Computed values

Within PBEsol, ScCu2GaO4 (P-3m1) is found to have an E_f of -1.9 eV/atom. PbSiC3 (R-3m) was studied in r²SCAN-L (remark: doubtful: it includes the strain energy of another functional's geometry), where its E_f equals 0.9 eV/atom. YNb3Al8 (R3m) was studied in HSE06, where its E_f equals -0.4 eV/atom. GaNi9Ge2 (P-3m1) was studied in HSE06 (remark: doubtful), where its E_f equals -0.3 eV/atom. Within LDA, GaCd2AgSe2S2 (Fmm2) is found to have an E_f of -0.5 eV/atom. Ca3BeO4 (I-42m) was studied in MS-PBEl, where its E_f equals -2.5 eV/atom. Al2W3Ti3C4 (P-3m1) was studied in r2SCAN, where its E_f equals -0.4 eV/atom. Within r²SCAN+SOC, BiHf2N (P6_3/mmc) is found to have an E_f of -0.9 eV/atom.